clean Mo(110) surface, C atom (in C2H2; bonded to H and C, and to 3 Mo of the surface; one of 2 alike) of reacted C2H4 (split into C2H2 (on Mo) and 2 × H (on Mo)), surface concentration Γ = 0.89 nm⁻² by RPBE ΔSCF on r²SCAN+rVV10 geometries (remark: not checked against measurements; other products may be lower) → ΔBE(C 1s) vs. C bonded to 2 H and C in C2H4(g) after adding Φ of the adsorbate-free surface -2.65 eV
Cu [No. 225], atomic fluorine adsorbed on the (100) surface, F bound to 4 terrace Cu midway between steps, F–F spacing 7.6 Å parallel to the steps, which run along [011] between 11.4 Å terraces on non-reconstructed vicinal (9 -1 1) by DFT-PBEsol (remark: converged only to about 0.04 eV) → work function change relative to the clean surface 0.16 eV
HfO2 [Pca21], Al on Hf's site, charge 0, spin 1/2, about C1 symmetry, nucleus: O with 3 Hf at 2.01 to 2.22 Å, 2.67 Å from the atom with the most spin by DD-PBE0 on HSE06 geometries (remark: a lower, rearranged state exists; the electron may be partly the host's own) → a_iso(¹⁷O) -9.98 MHz, oxygen-17 anisotropic hyperfine constant b, defined by A∥ = a + 2b -9.92 MHz, ¹⁷O nuclear quadrupole coupling e²Qq/h 1.85 MHz, N↑ − N↓ in the atom's Voronoi cell 0.056 electrons
CF2 adsorbed on bare W(110), coverage 0.88 per nm², intact by vdW-DF2 (remark: the same calculation in r2SCAN+rVV10 missed its lab check; at best metastable, as a reacted form is lower in r2SCAN+rVV10) → adsorption energy, negative when adsorption is favourable -1.99 eV
bare monoclinic ZrO2(-111), ordered monolayer of the phosphonic acid C8H19O3P (R-PO(OH)2 → RPO3H* + H*, R = octyl, H* on a surface anion), 2.25 molecules per nm², 1 per cell by optB88-vdW on rev-vdW-DF2 geometries (remark: this kind of calculation missed its lab check; such changes were mostly too negative; protons moved, so the layer isn't quite the equation's product) → work function change upon coating (vacuum level shift, no band bending) -1.09 eV
an isolated pair of neutral Be and Sr atoms, lowest electronic state found, the interaction energy over the bare nuclei's repulsion by scalar-relativistic r²SCAN (remark: not checked against measurements) → Coulomb screening factor for atoms 1.4 Å apart 0.00630, Coulomb screening factor for atoms 1.5 Å apart 0.00500, Coulomb screening factor for atoms 1.6 Å apart 0.00404, Coulomb screening factor for atoms 1.8 Å apart 0.00271, Coulomb screening factor for atoms 2 Å apart 0.00181, Coulomb screening factor for atoms 2.2 Å apart 0.00124
gaseous GeCl3OCHO by ωB97X-D3(BJ) → μ 1.50 D
hydroxylated MgO(111) surface with 13.1 bridging OH groups per nm², surface Mg atom (bonded to 5 O, and to N of the adsorbate; 1.1 Å below the adsorbate-free surface's top heavy atom; one of 3 alike) beside the adsorbed product of the step OH* + aniline → NHPh* + H2O, surface concentration Γ = 1.09 nm⁻² by HSE06 ΔSCF on r²SCAN+rVV10 geometries (remark: the product may have lower forms) → Mg 2p3/2 relative binding energy (substrate line set to zero) 0.12 eV
oxygen vacancy point defect in non-crystalline InGaZnO4, sample #5 (168 atoms), Fermi level at the CBM, relative to ½O2 by DFT-HSE06 (remark: a learned potential made the glass; not checked against measurements; corrected for the glass's own relaxation) → E_f + Em (lowest formation energy, long-range migration barrier), q = +2 3.55 eV
rutile cell of 8 TiO2 formula units with substitution of 1 In for Ti and 1 F for O, lowest-energy configuration found, relaxed to zero stress, space group Cm, parent rutile axes with a ≤ b by DFT-PBEsol (remark: not checked against measurements; the cell is polar, so this may be a frozen ferroelectric's response; undoped rutile TiO2 comes out much too soft; includes local shifts around the defects) → point-charge polarization with formal ionic charges 5.5 μC/cm2
amorphous SiO2 with 4.1 OH per nm², reaction O-H* + MoO2Cl2 → O-MoO2Cl* + HCl at a full inhibitor layer of ethanol (bound by EtOH + OH* → C2H5O* + H2O; 3.4 per nm²), less one molecule per cell,, 1.45 nm² cell by HSE06-D3(BJ)//r²SCAN+rVV10 (remark: not checked against measurements; one patch of a glass that a learned potential made; the slab has a lower form) → apparent barrier (transition state vs. separated reactants) 0.00 eV, energy barrier with respect to the adsorbed state 0.73 eV, adsorbed-product state energy with respect to the isolated reactants -0.59 eV, reaction energy between isolated reactants and isolated products -0.15 eV
[Ti(C6H5O7)(OH)3]2- in aqueous media, octahedral, singlet, ligand bound by 1 alcohol O and 2 carboxyl O, protonated at carboxyl O; ligand, in any protonation state: citrate by B3LYP-D4/C-PCM with 12 explicit outer waters → mean bond length from Ti to the ligand's alcohol O 1.983 Å, dav(Ti–O_carboxyl) 2.125 Å, average titanium–hydroxide bond distance 1.877 Å, number of hydrogen bonds accepted from the solute by outer-shell water molecules 3, number of hydrogen bonds donated to the solute by outer-shell water molecules 10